First-principles data

crystal  space group  case  theory  remark  result  experiment
Sc2WN4  Fd-3m  -  HSE06  -  computed band gap Eg 1.96 eV  -
TbEr3Br6  P2/m, monoclinic  -  r²SCAN+rVV10  -  modulus of rigidity 11 GPa; modulus of elasticity 27 GPa  -
Fe2ZrSi  Fm-3m, cubic  elements: metals  r2SCAN  -  lowest E_f (antisite pair) 2.41 eV  -
NaSi2P3  C2/c, monoclinic  -  r2SCAN  -  calculated density 2.30 g/cm³; formation energy ΔEcp relative to the most competing phases -47 meV per atom; crystal binding energy relative to isolated atoms 3.80 eV per atom  -
Li16Ni4CrO4(PO4)7  P1, triclinic  -  r²SCAN+U  -  modulus of rigidity 30 GPa; modulus of elasticity 75 GPa  -
TaS3  P21/m, monoclinic  spin polarisation off  r²SCAN+rVV10  -  calculated density 6.14 g/cm³; crystal binding energy relative to isolated atoms 5.35 eV per atom  TaS3 (monoclinic, P21/m): density = 6.2 g/cm³ (X-ray diffraction)
TiW8Si  Cmmm  -  r2SCAN  -  modulus of rigidity 98 GPa; modulus of elasticity 262 GPa  -
La2Ru  P42/mnm, tetragonal  -  r2SCAN  -  computed band gap Eg 0.00 eV  -
YBi3O6  I-42m  element: O, temperature: 1200, vacancies: 2  PET-MAD corrected by r²SCAN, by classical dynamics  -  base-10 logarithm of the oxygen tracer diffusivity D* (or its upper bound) at 1200 K and 2% vacancies on the O sublattice, by MD using a DFT-corrected machine-learning potential -6.24 cm²/s; log σ_ion (or upper bound) for O at T = 1200 K and 2% O-site vacancy concentration -0.82 log₁₀ of S/cm  -
TiNi  Imma, orthorhombic  -  r2SCAN  -  formation enthalpy -0.32 eV per atom  TiNi (CsCl type, Pm-3m): formation enthalpy = -15.9 kcal/mol (298 K)
ThHf2Se6  P-31m  -  HSE06  -  computed band gap Eg 1.96 eV  -
Pd7Te2  R-3, rhombohedral  -  LDA  -  average volume per atom 15.9 Å³/atom  -
Sc3Ni2Si2I  P63/mmc  -  r2SCAN  -  calculated density 4.84 g/cm³; formation energy ΔEcp relative to the most competing phases 53 meV per atom; crystal binding energy relative to isolated atoms 4.90 eV per atom; electronic DOS g(EF) 0.41 per eV per atom  -
ScZr5O6  P-6, hexagonal  -  r2SCAN  -  calculated density 6.50 g/cm³; crystal binding energy relative to isolated atoms 7.06 eV per atom; electronic DOS g(EF) 0.312 per eV per atom  -
K2Hf3Pd9P7  P-6  -  r2SCAN  -  formation enthalpy -0.78 eV per atom  -
K2Na2TlHg2VS8  P2, monoclinic  -  HSE06  -  computed minimum direct energy gap 2.30 eV  -
Ta7S12  P-31m  -  r²SCAN+rVV10  the magnetic order is undecided  maximum local moment m_max 0.46 μ_B; net magnetization 0.00 T; magnitude of the spin polarisation of the Fermi-level density of states 0.00 %; energy of the lowest non-ferromagnetic order relative to the ferromagnetic state 0.0 meV per magnetic atom  -
CrRuB8  P21212  -  r2SCAN  -  average volume per atom 7.8 Å³/atom  -
Hf3Pb2CN  P21/m, monoclinic  -  r2SCAN  -  average volume per atom 19.1 Å³/atom  -
rock-salt MgSe  Fm-3m  -  HSE06  -  computed minimum direct energy gap 3.55 eV; computed band gap in the presence of spin-orbit coupling 2.51 eV  MgSe (zinc blende, F-43m): band gap = 4.05 eV (300 K); MgSe (zincblende, F-43m): band gap = 4.0 eV
Cs4Pr6OsI13  C2/m, monoclinic  -  HSE06  4f levels left out  computed minimum direct energy gap 0.54 eV  -
KTiO(OH)3  R-3c, rhombohedral  -  HSE06  -  net magnetization 0.00 μB per atom  -
BiZr3N2  P63/mmc, hexagonal  -  r2SCAN  -  net magnetization 0.00 μB per atom  -
Ta3Ir4Al2Sb3  Fmm2  (001) surface  r²SCAN+rVV10  may be polar  surface formation energy 2.18 J m⁻²  -
MnFeAl4  P4/mmm, tetragonal  spin polarisation off  r2SCAN  -  modulus of rigidity 71 GPa; modulus of elasticity 186 GPa  -
Sr7Sn23Sb2O32  P1, triclinic  spin polarisation off  HSE06  -  average volume per atom 18.9 Å³/atom  -
SrCaBN2Cl  Pnma, orthorhombic  -  r²SCAN+U, at the ground state's structure  -  Ce(III) 5d level depth below EC (est.) 1.01 eV  -
K2CoO3  Cmcm, orthorhombic  -  r2SCAN  -  computed band gap Eg 1.30 eV  -
W2SeS3  P63/mmc, hexagonal  -  r2SCAN  -  bulk modulus 41 GPa  -
Ra2CdO3  Imm2, orthorhombic  -  HSE06  -  computed minimum direct energy gap 2.71 eV; computed band gap in the presence of spin-orbit coupling 1.83 eV  -
Sc2WO6  P21/c, monoclinic  -  r2SCAN  -  modulus of rigidity 58 GPa; modulus of elasticity 148 GPa  -
Bi3SBr7  P3m1, trigonal  -  r²SCAN+D4  -  bulk modulus 15 GPa  -